Computed values

| Formula | Space group | Case | Theory | Remark | Result |
|---|---|---|---|---|---|
| Ti5NbC2N4 | #156 | neutral missing N atom (site 4 of 4), supercell size: 48 atoms | DFT-PBEsol | - | DOS within ~0.4 eV of E_F 0.336 states/eV per atom |
| Nb4MnFe5Al2 | #38 | - | PET-OMat-S (machine-learned potential) | - | K_0 180 GPa |
| TaPd (100) | #129 | 9.8 Å slab | WC | doubtful: it includes the strain energy of another functional's geometry | surface energy 2.9 J m⁻² |
| Pd5CuIn4 (110) | #123 | 4.5 Å slab | DFT-HSE06 | - | electron work function 4.4 eV |
| WTi2C2Si | #156 | neutral interstitial H atom, supercell size: 48 atoms | DFT-r2SCAN | - | maximum displacement of a host atom from its unrelaxed position 0.216 Å |
| EuPt4In | #216 | La on the Eu site, 1 in every 4 substituted | DFT-HSE06 | - | DOS within ~0.4 eV of E_F 0.367 states/eV per atom; spin polarisation near the Fermi level 17.66 %; cell spin magnetic moment 20.45 μB; largest local spin magnetic moment μ_spin 6.885 μB |
| Cs2PdS2 (100) | #36 | 3.7 Å slab | DFT-HSE06 | - | valence band maximum below the vacuum level 3.9 eV |
| P2S7 | #2 | Cl on the S site (site 3 of 7), 1 in every 28 substituted | HSE06+D3 | - | unit cell dimension a 6.329 Å; length of lattice vector b 6.517 Å; lattice parameter c 11.57 Å; doped-site bond distance d_avg, averaged over the 2 nearest neighbours 2.624 Å; relative variation of the volume per atom 3.206 % |